DFT results

Task: estimate the LDA result for polar orthorhombic Hf₀.₅Zr₀.₅O₂ (No. 29) with 3.12% of the anions replaced by N and 1.56% of the O sites vacant to balance charge ((001) film, -2% biaxial strain, Hf₁₆Zr₁₆O₆₁N₂ SQS cell, homogeneous polarization switching via Pbcm with O crossing the cation planes) (remark: the same calculation in r2SCAN+rVV10 missed its lab check; real films switch at far lower fields).
Answer: intrinsic coercive field from the path's steepest slope (forward) 20.6 MV/cm and intrinsic coercive field from the path's steepest slope (backward) 20.8 MV/cm

Task: estimate the r²SCAN+rVV10//rev-vdW-DF2 result for SiHCl2 adsorbed on Ru/Si-terminated CsCl-type RuSi(110) precovered with 7.2 Cl per nm² (0.97 nm² cell) (remark: the same calculation in rev-vdW-DF2 missed its lab check on clean surfaces; the layer rearranges into a higher form than its reference, and a lower one may exist; an adsorbed state may be short-lived).
Answer: formation energy (against HCl(g), SiH4(g) and H2(g)) -2.15 eV and change in adsorption energy from the clean surface (positive if weaker) 1.13 eV

Task: estimate the PBEsol result for copper atoms randomly occupying zirconium lattice sites in ZrN in Fm-3m (2.9 defects per 100 lattice sites, i.e. 6% of the Zr sublattice).
Answer: density of states at the Fermi level 0.31 states/(eV atom)

Q: What does r²SCAN give for a F interstitial defect in α-quartz SiO₂ in P3₂21 (overall spin moment 1 μB when the defect charge is 0, 0 μB when it is -1) (remark: such barriers missed their lab check, and real ones can be far lower)?
A: The classical capture barrier from the configuration-coordinate curves (electron capture at charge 0) is 2.07 eV.

Task: estimate the HSE06 on r²SCAN geometries result for an O atom (bonded to 4 Zn; 2.93 Å from the defect) at interstitial H (charge -1; as H on metal; nearest metals Zn at 1.7 Å, Zn at 1.7 Å, Zn at 2.6 Å, Zn at 2.7 Å and Zn at 3.0 Å) in a-InGaZnO (In:Ga:Zn = 2:1:3) (remark: such values missed their lab check; a learned potential made the glass; usually not the lowest form at this charge; includes a lasting rearrangement of the glass).
Answer: quadrupole coupling C_Q of ¹⁷O 1.37 MHz

Q: What does r²SCAN+rVV10//rev-vdW-DF2 give for solid Al(C8H11N2)2(Me) (C8H11N2 has SMILES CC(C)N=Cc1ccc[n-]1) (P21/c molecular crystal with 8 formula units in the primitive unit cell) (remark: the same calculation in rev-vdW-DF2 missed its lab check on differences between like compounds)?
A: The static sublimation energy (no vibrations) is 141.0 kJ/mol and the sublimation enthalpy at 298 K (estimated as the static energy minus 2RT) is 136.0 kJ/mol.

Task: estimate the r²SCAN on HSE06 geometries result for the C–N complex (C_O–N_O) in baddeleyite (ZrO₂) (charge 0, spin 1/2, on the O site with 4 Zr at a mean 2.21 Å and the O site with 3 Zr at a mean 2.09 Å, about C1 symmetry, nucleus: Zr with 6 O at 2.07 to 2.31 Å and 1 C at 2.41 Å, 3.69 Å from the atom with the most spin) (remark: this charge is never the stable one).
Answer: net spin on the atom (in its Voronoi cell) 0.068 electrons

Task: estimate the HSE06 on r²SCAN geometries result for an O atom (neighbours Ga at 1.98 Å (which has 5 O), Zn at 1.98 Å (4 O), Zn at 2.01 Å (4 O), In at 2.31 Å (5 O); 2.42 Å from the defect) at an O vacancy with one H 4.3 Å away (charge 0; as H on metal; the missing O was bonded to 3 Ga; the metals nearest to the vacant site are Ga at 1.7 Å, Zn at 2.0 Å, In at 2.1 Å, Ga at 3.1 Å and Zn at 3.4 Å) in a-InGaZnO (In:Ga:Zn = 1:4:1) (remark: not checked against measurements; a learned potential made the glass; this form is never the stable one in HSE06).
Answer: isotropic ¹⁷O hyperfine coupling -37.1 MHz, principal ¹⁷O hyperfine value (smallest in size) -28.3 MHz, principal ¹⁷O hyperfine value (middle in size) -28.7 MHz and principal ¹⁷O hyperfine value (largest in size) -54.2 MHz

Task: estimate the r²SCAN result for an O atom (bonded to 1 Ga and 2 Zn; 3.79 Å from the defect) at an O vacancy with one H 2.8 Å away (charge -1; as H on metal; the missing O was bonded to 1 Ga and 2 Zn; the metals nearest to the vacant site are Zn at 1.5 Å, Ga at 1.6 Å, Zn at 1.9 Å, Zn at 3.2 Å and Zn at 3.5 Å) in non-crystalline Ga-Zn oxide of metal composition Ga:Zn = 1:5 (remark: not checked against measurements; a learned potential made the glass; metals trap two of the electrons, and in HSE06 such forms are almost never as stable as charge +1; without the cell's charged background, about 0.2 eV higher per unit of positive charge; with the core hole its sign may differ).
Answer: initial-state O 1s binding-energy shift (relative to its element's mean in the defect-free film) -0.08 eV and initial-state O 1s binding-energy shift (relative to the same atom without the defect) -0.06 eV

Q: What does rev-vdW-DF2 give for the band of the bend of CH bonded to two C and Ru (the 5th highest in wavenumber of 7 such; one mode per cell) at the reacting site after the step Ru(chd)(CO)3 → Ru(chd)(CO)2* + CO (chd = 1,3-cyclohexadiene) on β-Si₃N₄(0001) covered with NH₂ (6.0 nm⁻²) and NH (6.0 nm⁻²) (cell covering 1.5 square nanometres) (remark: not checked against measurements; the product may have lower forms)?
A: The infrared intensity (per cell, field normal to the surface) is 0.3 km/mol.

Task: estimate the HSE06 on r²SCAN geometries result for an O atom (bonded to 2 Ga and 1 Zn; 3.21 Å from the defect) at an O vacancy holding two H (charge 0; as two H on metals; the missing O was bonded to 3 Ga; nearest metals Ga at 1.9 Å, Ga at 2.1 Å, Ga at 2.6 Å, Ga at 3.0 Å and Ga at 3.4 Å) in amorphous Ga-Zn oxide (Ga:Zn = 5:1) (remark: such values missed their lab check; a learned potential made the glass).
Answer: quadrupole coupling C_Q of ¹⁷O 5.48 MHz

Q: What does r²SCAN give for the B–Li complex (B_Ga–Li_Ga) in alpha-GaN (charge -1, C1 symmetry, local vibrational mode: the 3rd highest of 9, mostly of atoms other than the defect's B and Li, in a phonon gap)?
A: The share of the mode's kinetic energy (on an N 1.96 Å from the defect's Li, the higher in share of 2 such) is 0.25, the share of the mode's kinetic energy (on an N 1.97 Å from the defect's Li) is 0.24, the share of the mode's kinetic energy (on an N 1.96 Å from the defect's Li, the lower in share of 2 such) is 0.19, the share of the mode's kinetic energy (on a nearby N) is 0.07 and the share of the mode's kinetic energy (on the defect's Li) is 0.02.

Task: estimate the DD-r²SCAN result for Bi on Ge's site next to P on Ge's site in diamond-cubic Ge in Fd-3m (net spin 0 μB at charge +2 and 1 μB at charge +1) (remark: one charge is never the lowest (negative U); the pair isn't bound at some charges).
Answer: transition level above valence band (+2/+1) 0.23 eV and transition level below conduction band (+2/+1) 0.48 eV

Q: What does optB88-vdW on rev-vdW-DF2 geometries give for an ordered monolayer of the sulfonic acid C6H6O3S (R-SO3H → RSO3* + H*, R = phenyl, H* on a surface anion) on bare MgO(100) surface (Γ = 3.79 molecules nm⁻², 2/cell) (remark: this kind of calculation missed its lab check; such changes were mostly too negative)?
A: The change in work function on coating (the step in the vacuum level, with no band bending) is -0.28 eV.

Task: estimate the ωB97M-V/SMD//B3LYP-D4 with no outer waters result for [Ni(C₃H₄N₂)₂(OH)(H₂O)₃]⁺(aq) (octahedral, triplet, ligand bound by 2 ring N, protonated at ring N ×2; ligand, in any protonation state: imidazole).
Answer: intrinsic atomic orbital charge on Ni 1.35 e, mean intrinsic atomic orbital charge per imidazole ligand 0.13 e, mean intrinsic atomic orbital charge per water ligand 0.05 e, intrinsic atomic orbital charge on the hydroxide ligand -0.75 e, intrinsic atomic orbital charge on the most positive H 0.427 e and spin population on Ni 1.75

Q: What does LAK on r²SCAN geometries give for an O atom (bonded to 2 In and 1 Zn; 2.84 Å from the defect) at an O vacancy with one H 2.1 Å away (charge -1; as H on metal; the missing O was bonded to 1 Ga and 3 Zn; the metals nearest to the vacant site are Ga at 1.7 Å, Zn at 1.8 Å, Zn at 2.0 Å, Zn at 2.6 Å and Zn at 2.7 Å) in amorphous InGaZnO₄ generated with a cooling rate of 270 K/ps (remark: such values missed their lab check; a learned potential made the glass; it may ionize in a larger cell; metals trap two of the electrons, and in HSE06 such forms are almost never as stable as charge +1; includes a lasting rearrangement of the glass)?
A: The quadrupole coupling C_Q of ¹⁷O is 3.23 MHz.